Q: What does LAK on r2SCAN geometries give for an O atom (bonded to 1 In and 3 Zn; 3.15 Å from the defect) at an O vacancy (charge 0; the missing O was bonded to 5 Zn; nearest metals Zn at 1.7 Å, Zn at 1.8 Å, Zn at 2.0 Å, Zn at 2.1 Å and Zn at 2.5 Å) in indium zinc oxide (amorphous, 1 In per 2 Zn) (remark: such values missed their lab check; a learned potential made the glass; it may ionize in a larger cell)?
A: The ¹⁷O quadrupolar coupling constant C_Q is 2.52 MHz.

Task: estimate the PBEsol on HSE06 geometries result for the Al_Hf–Ti_Hf center in monoclinic HfO2 (charge 0, spin 1/2, about C1 symmetry, nucleus: Hf with 7 O at 2.02 to 2.26 Å, 2.26 Å from the atom with the most spin) (remark: a lower, rearranged state exists; the isotropic part lacks core polarization).
Answer: ¹⁷⁷Hf isotropic hyperfine parameter a_iso -13.6 MHz and ¹⁷⁷Hf dipolar HFC A_dip (A∥ = A_iso + 2A_dip) -0.54 MHz

Task: estimate the rev-vdW-DF2 result for the band of the Hf-N stretch of N bonded to two C and Hf (mixed with the torsion of CH3 bonded to C; one mode per cell) at the reacting site after the step O-H* + Hf(NEt2)4 → O-Hf(NEt2)3* + HNEt2 on alpha-cristobalite SiO2 (101) surface carrying 4.9 × 10¹⁴ single silanols/cm² (computational cell 1.6 nm² in area) (remark: such values missed their lab check in r2SCAN+rVV10; the product may have lower forms; less sure, as it couples to atoms that were held).
Answer: harmonic wavenumber 306 cm⁻¹

Q: What does DD-r2SCAN give for Ca on Ga's site next to a vacancy of Ga in β-Ga2O3 (C2/m) (on the Ga site with 4 O neighbours at a mean 1.84 Å and the Ga site with 4 O neighbours at a mean 1.84 Å, net spin 4 μB at charge +2 and 3 μB at charge +1, in a metastable form at charge +1) (remark: it has rearranged away from the named sites; one charge is never the lowest (negative U); the same atoms are lower as another defect; the spin is unsure)?
A: The (2+/+) charge transition level above the VBM is 1.58 eV and the (2+/+) charge transition level below the CBM is 3.96 eV.

Task: estimate the HSE result for the Ga_Al–Li_Al center in w-AlN (charge 0, spin 1, about Cs symmetry, nucleus: Al with 4 N at 1.86 to 1.89 Å, 1.89 Å from the atom with the most spin, mean of 2 alike).
Answer: atomic spin population (Voronoi partitioning) -0.002 electrons, s-orbital spin population in the atom's PAW sphere -0.003 electrons, l = 1 component of the spin population in the atom's PAW sphere -0.005 electrons and d-orbital spin population in the atom's PAW sphere 0.004 electrons

Task: estimate the HSE result for V_N defect in the interface region of HfO2 on GaN(0001) (0.9 Å into GaN from interface 2, N-polarity (000-1) face of GaN touching HfO2, 3 bonds to Ga and 1 to Hf) (remark: one site in one model; a metastable level; the defect moves or rebonds away from this site; includes a wider rearrangement of the stack; this method missed its lab check).
Answer: vertical charge transition level above the GaN VBM (charge +2 → +3) 1.85 eV, Franck-Condon shift in the final state of the +2 → +3 charge transition 1.23 eV and ΔQ (+3/+2) 9.2 amu^½ Å

Task: estimate the LAK on r2SCAN geometries result for an O atom (bonded to 2 Ga and 1 Zn; 3.44 Å from the defect) at interstitial H (charge -1; as a hydroxyl; nearest metals Ga at 2.4 Å, Zn at 2.5 Å, Zn at 2.6 Å, Zn at 2.6 Å and Ga at 2.7 Å) in gallium zinc oxide (amorphous, 2 Ga per 1 Zn) (remark: such values missed their lab check; a learned potential made the glass; metals trap two of the electrons; includes a lasting rearrangement of the glass).
Answer: ¹⁷O quadrupolar coupling constant C_Q 4.92 MHz

Task: estimate the RPBE-D3//r2SCAN+rVV10 result for adsorbed HBr on a bare α-Al2O3 (1-102) surface (undissociated, 0.82 molecules/nm²) (remark: not checked against measurements; at best metastable, as a reacted form is lower in r2SCAN+rVV10).
Answer: adsorption energy, negative when adsorption is favourable -0.51 eV

Task: estimate the optB88-vdW//rev-vdW-DF2 result for SiH3N(CH3)2 on Si-terminated Mo3Si(110) with 16.3 O atoms per nm² preadsorbed (slab area 1.35 × 10⁻¹⁴ cm² per cell) (remark: the same calculation in rev-vdW-DF2 missed its lab check on clean surfaces; the surface itself rearranges; the layer rearranges into a lower form than its reference; it may split as it lands; the search may have missed a lower arrangement of the layer; may include a further rebuilding of the surface).
Answer: surface binding energy of the adsorbate, Eb (negative if bound) -2.50 eV

Q: What does r2SCAN-D4/SMD//B3LYP-D4 give for the reaction SiF3(NHBH2) + H2O → BH2(NH2) + SiF3(OH) in aqueous solution (1 molar in pure water, molecules treated as undissociated, explicit solvent omitted) (remark: checked against only a few measurements)?
A: The change in Gibbs energy on reaction at 25 °C is -59.1 kJ mol⁻¹.

Task: estimate the rev-vdW-DF2 result for the reaction ZrCp2Cl2* + AlH3* → ZrCp2Cl* + AlH3Cl* on Al-terminated D023-ZrAl3(110).
Answer: r(Zr···Cl) of the scissile bond in the transition structure 3.13 Å, dTS(Cl-Al), forming bond 2.72 Å, magnitude of the imaginary frequency at the transition state in the rigid-slab approximation 105 cm⁻¹, net Bader charge of the adsorbate at the transition state -1.85 e and zero-point vibrational energy correction to the forward reaction barrier -0.03 eV

Q: What does DD-PBE0 on HSE06 geometries give for the Ca_Ga–Fe_Ga center in wurtzite GaN (P6_3mc) (charge 0, spin 2, about Cs symmetry, nucleus: N with 1 Fe at 1.82 Å, 2 Ga at 1.96 Å and 1 Ca at 2.28 Å, 1.82 Å from the atom with the most spin)?
A: The isotropic part of the nitrogen-14 hyperfine tensor is 3.11 MHz, the ¹⁴N dipolar HFCC A_dip (A∥ = A_iso + 2A_dip) is -3.35 MHz, the ¹⁴N nuclear quadrupole coupling constant is 2.23 MHz and the atomic spin population (Voronoi partitioning) is -0.024 electrons.